Computed values

* bixbyite In$_2$O$_3$, nearest-neighbor $\mathrm{Si_{In}}$–$\mathrm{Mo_{In}}$ pair, charge +2, spin 1, on the In site with 6 O at a mean 2.19 Å and the In site with 6 O at a mean 2.19 Å, about C1 symmetry, nucleus: In with 6 O at 2.11 to 2.35 Å, 3.42 Å from the atom with the most spin: HSE06 (remark: the isotropic part lacks core polarization) isotropic ¹¹⁵In hyperfine coupling a 76.2 MHz, axial ¹¹⁵In hyperfine coupling b (A∥ = a + 2b) 1.63 MHz
* zinc-blende InP, nearest-neighbor $\mathrm{P_{In}}$–$\mathrm{Mg_{In}}$ pair, charge 0, spin 1/2, about C1 symmetry, nucleus: In with 4 P at 2.54 to 2.61 Å, 6.43 Å from the atom with the most spin: r²SCAN on HSE06 geometries (remark: the isotropic part lacks core polarization; in a test radical the isotropic part was over 25% off the all-electron value) isotropic ¹¹⁵In hyperfine coupling a 128 MHz, axial ¹¹⁵In hyperfine coupling b (A∥ = a + 2b) 5.76 MHz
* InGaZnO$_4$ (#10), nearest-neighbor $\mathrm{N_{O}}$–$\mathrm{N_{O}}$ pair, Ga and Zn ordered in rows, charge +2, spin 1, on the O site with 2 Ga and 2 Zn at a mean 1.99 Å and the O site with 3 In and 1 Zn at a mean 2.12 Å, about C1 symmetry, nucleus: In with 5 O at 2.08 to 2.31 Å and 1 N at 2.22 Å, 2.22 Å from the atom with the most spin: HSE06 (remark: the ground state is unsure; the isotropic part lacks core polarization) isotropic ¹¹⁵In hyperfine coupling a 210 MHz, axial ¹¹⁵In hyperfine coupling b (A∥ = a + 2b) 13.7 MHz
* monoclinic HfO2 (P21/c), F on O's site next to In on Hf's site, charge +1, spin 1/2, on the O site with 3 Hf at a mean 2.08 Å, about C1 symmetry, nucleus: In with 6 O at 2.09 to 2.31 Å and 1 F at 2.38 Å, part of the defect, 2.2 Å from the atom with the most spin: PBEsol on HSE06 geometries (remark: the isotropic part lacks core polarization) isotropic ¹¹⁵In hyperfine coupling a -77.9 MHz, axial ¹¹⁵In hyperfine coupling b (A∥ = a + 2b) -0.87 MHz
* cubic diamond (C), $\mathrm{In_{C}}$, charge +1, spin 1, about C3v symmetry, nucleus: In with 12 C at 1.88 to 2.59 Å, part of the defect, 1.93 Å from the atom with the most spin: r²SCAN on HSE06 geometries (remark: the isotropic part lacks core polarization) isotropic ¹¹⁵In hyperfine coupling a -336 MHz, axial ¹¹⁵In hyperfine coupling b (A∥ = a + 2b) -68.6 MHz